At the PBEsol0 level, rhombohedral Al<sub>3</sub>Ga<sub>2</sub>As<sub>3</sub>Sb<sub>2</sub> (space group R3m) (remark: doubtful: it includes the strain energy of another functional's geometry) shows an excess enthalpy over a mechanical mixture of R3m Ga<sub>5</sub>As<sub>3</sub>Sb<sub>2</sub> and R3m Al<sub>5</sub>As<sub>3</sub>Sb<sub>2</sub> of 1.460 meV atom⁻¹.